DFT results

Ba2Cu4Sn3Bi (P-4m2), +1% biaxial strain in the (100) plane by DFT (PBEsol) => strain energy per atom 1.425 meV atom⁻¹, average in-plane normal stress (+ tensile, − compressive) 0.980 GPa
Cu4O6PbSr (C2/m), uniaxial [100] strain of -4.5% by GAM => strain energy per atom 15.13 meV atom⁻¹, uniaxial stress σ (positive in tension) -7.609 GPa
Mg3Pd4Ga2 (P-3m1), +2.4% biaxial strain in the (0001) plane, other dimensions held by MACE-MPA-0 (machine-learned potential) => strain energy per atom 13.07 meV atom⁻¹, average in-plane normal stress (+ tensile, − compressive) 5.125 GPa
Nb3Sb (Pm-3n), uniaxial [001] strain of -1% by PET-OMat-S (machine-learned potential) => strain energy per atom 0.935 meV atom⁻¹, uniaxial stress σ (positive in tension) -1.517 GPa
CrSb2Zr6 (P-62m), uniaxially strained by -1.5% along [1-100], zero transverse strain by PET-OMat-S (machine-learned potential) => strain energy per atom 2.505 meV atom⁻¹, uniaxial stress σ (positive in tension) -2.555 GPa
Bi2CaSr2 (Cmc2_1), +3% biaxial (001) strain at constant perpendicular cell length by DFT (PBEsol) => strain energy per atom 14.12 meV atom⁻¹, average in-plane normal stress (+ tensile, − compressive) 2.066 GPa
NiSc3 (Cmcm), (001)-plane biaxial strain: -3% by MACE-MPA-0 (machine-learned potential) => strain energy per atom 9.169 meV atom⁻¹, average in-plane normal stress (+ tensile, − compressive) -2.367 GPa
CaO4Sc2 (Pnma), uniaxially strained by +4.5% along [010], zero transverse strain by DFT (r2SCAN) (remark: doubtful: two programs disagree under PBEsol) => strain energy per atom 23.23 meV atom⁻¹
HfZrSe2Te2 (P-3m1), +1% biaxial strain in the (0001) plane by r²SCAN+D3(BJ) => strain energy per atom 1.599 meV atom⁻¹, average in-plane normal stress (+ tensile, − compressive) 1.036 GPa
Ag2BaO3SeSi (Cmm2), +2% biaxial (100) strain at constant perpendicular cell length by DFT (PBEsol) => strain energy per atom 5.255 meV atom⁻¹, average in-plane normal stress (+ tensile, − compressive) 2.268 GPa
Pt2RuSi5Ti (P3m1), uniaxial [0001] strain of -1.5% by MACE-MPA-0 (machine-learned potential) => strain energy per atom 1.606 meV atom⁻¹, uniaxial stress σ (positive in tension) -2.071 GPa
Lu2Mo2C3 (C2/m), +0.75% biaxial strain in the (001) plane by PET-OMat-S (machine-learned potential) => strain energy per atom 1.640 meV atom⁻¹, average in-plane normal stress (+ tensile, − compressive) 2.498 GPa
Cd6Se5Te3Zn2 (P3m1), +1.5% shear, axes [0001] and [1-100] by PET-MAD-S 1.6 (machine-learned potential) => strain energy per atom 0.261 meV atom⁻¹, shearing stress 0.195 GPa
As5B2In3 (Imm2), (100)-plane biaxial strain: +3% by DFT (PBEsol) => strain energy per atom 19.43 meV atom⁻¹, average in-plane normal stress (+ tensile, − compressive) 4.672 GPa
Li2CaAg2P2 (R-3m), -2.4% biaxial strain in the (10-10) plane by PET-MAD-S 1.6 (machine-learned potential) => strain energy per atom 7.285 meV atom⁻¹, average in-plane normal stress (+ tensile, − compressive) -2.831 GPa
hcp Al (P6_3/mmc), uniaxial [0001] strain of +1.6% by DFT (PBEsol) (remark: doubtful: the k-mesh, or the interpolation on it, may be too coarse) => strain energy per atom 2.440 meV atom⁻¹, uniaxial stress σ (positive in tension) 2.477 GPa